Simulation summary

DFT (LDA) predicts that a (100) slab of Mo5V2 in #12 (film 9.6 angstroms in thickness) (remark: doubtful: it includes the strain energy of another functional's geometry) has a surface energy of 3.60 J/m².

DFT-PBEsol gives a (11-20) slab of AuBaGe in #187 (film 8.9 angstroms in thickness) a surface energy of 0.79 J/m².

optB88-vdW gives a (10-10) slab of Cu4Ca2SiGe in #164 (film 3.5 angstroms in thickness) (remark: doubtful: it includes the strain energy of another functional's geometry) a surface energy of 1.25 J/m².

r2SCAN+D4 predicts that a (001) slab of InAg2 in #62 (film 13.2 angstroms in thickness) has a surface energy of 1.05 J/m².

PET-OMAD-S (machine-learned potential) predicts that a (101) slab of Rb2TeCl2Br4 in #87 (film 6.1 angstroms in thickness) has a surface energy of 0.04 J/m².

DFT-HSE06 predicts that a (110) slab of HgCu2GeSe2Te2 in #42 (film 14.9 angstroms in thickness) (remark: doubtful: it includes the strain energy of another functional's geometry) has a surface energy of 0.45 J/m².

MACE-MPA-0 (machine-learned potential) gives a (100) slab of Ruddlesden–Popper TiLaNaO4 (film 3.7 angstroms in thickness) a surface energy of 0.64 J/m².

DFT-PBEsol predicts that a (10-10) slab of ReB2-type RuB2 (film 5.0 angstroms in thickness) has a surface energy of 2.58 J/m².

DFT-PBEsol gives a (100) slab of HfGe2BiO8 in #119 (film 3.4 angstroms in thickness) a surface energy of 0.80 J/m².

DFT-HSE06 gives a (11-20) slab of 4H-Ag (film 4.3 angstroms in thickness) (remark: doubtful: it includes the strain energy of another functional's geometry) a surface energy of 0.93 J/m². Measurements on Ag (Fm-3m) find a mean surface energy of 1.14 J/m².

DFT-r2SCAN predicts that a (100) slab of IrRuBaAs2 in #119 (film 6.1 angstroms in thickness) has a surface energy of 1.28 J/m².

MEAM (force field) predicts that a (010) slab of Ni3Fe2Mn in #38 (film 3.4 angstroms in thickness) has a surface energy of 2.02 J/m².

DFT (LDA) predicts that the (100) surface of TiNb2Si2 in P4/mbm (10.0 Å film) (remark: doubtful: it includes the strain energy of another functional's geometry) has a surface energy of 3.13 J/m².

EAM (force field) gives a (100) slab of AuPt in #65 (film 5.6 angstroms in thickness) a surface energy of 1.63 J/m².

r2SCAN+SOC gives the (010) surface of Ti2Ta2Zn in Fmmm (8.7 Å film) (remark: doubtful: it includes the strain energy of another functional's geometry) a surface energy of 2.02 J/m².

MACE-MPA-0 (machine-learned potential) gives a (11-20) slab of Cu3PtCo3 in #160 (film 6.4 angstroms in thickness) a surface energy of 1.72 J/m².

r2SCAN+SOC predicts that a (11-20) slab of Hf2CSb in #194 (film 6.8 angstroms in thickness) (remark: doubtful: it includes the strain energy of another functional's geometry) has a surface energy of 1.80 J/m².

DFT-PBEsol predicts that a (110) slab of IrMoZrHf in #216 (film 11.5 angstroms in thickness) has a surface energy of 2.49 J/m².

PET-OMat-S+D3(BJ) (machine-learned potential) gives a (010) slab of Be2MgTe3 in #9 (film 12.6 angstroms in thickness) a surface energy of 0.56 J/m².

HISS+SOC gives a (010) slab of β-RbSiH3 (film 13.4 angstroms in thickness) (remark: doubtful: it includes the strain energy of another functional's geometry) a surface energy of 0.13 J/m².

DFT-HSE06 gives a (110) slab of Ti3NSe in #63 (film 6.1 angstroms in thickness) (remark: doubtful: it includes the strain energy of another functional's geometry) a surface energy of 1.63 J/m².

rev-vdW-DF2 gives a (10-10) slab of Cu2AuY3Mg3 in #189 (film 19.2 angstroms in thickness) (remark: doubtful: it includes the strain energy of another functional's geometry) a surface energy of 1.29 J/m².

HSE03+SOC gives a (100) slab of Al2Pt2Ba in #129 (film 4.4 angstroms in thickness) (remark: doubtful: it includes the strain energy of another functional's geometry) a surface energy of 0.80 J/m².

HSE12 gives a (100) slab of AuSbS2 in #2 (film 10.7 angstroms in thickness) (remark: doubtful: it includes the strain energy of another functional's geometry) a surface energy of 0.09 J/m².

PBEsol+SOC gives a (110) slab of Ta2Ti in #139 (film 7.0 angstroms in thickness) a surface energy of 2.36 J/m².

SevenNet-l3i5 (machine-learned potential) predicts that the (110) surface of Ti3AlO in Cmcm (5.8 Å film) has a surface energy of 1.47 J/m².

DFT-PBEsol gives the (10-10) surface of Mg3Ir2PtIn3 in P-62m (13.2 Å film) a surface energy of 1.24 J/m².

DFT-PBEsol gives the (11-20) surface of CaHg2 in P6/mmm (4.9 Å film) a surface energy of 0.75 J/m².

WC predicts that a (001) slab of In6Pd4Sr in #121 (film 10.0 angstroms in thickness) (remark: doubtful: it includes the strain energy of another functional's geometry) has a surface energy of 1.15 J/m².

DFT-PBEsol gives a (110) slab of InAuZr in #216 (film 11.3 angstroms in thickness) a surface energy of 1.81 J/m².

PET-MAD-S 1.6 (machine-learned potential) gives the (100) surface of TiAu4 in I4/m (12.9 Å film) a surface energy of 1.63 J/m².

PET-MAD-S 1.6 (machine-learned potential) predicts that a (100) slab of AuFrI2Cl in #139 (film 16.2 angstroms in thickness) has a surface energy of 0.21 J/m².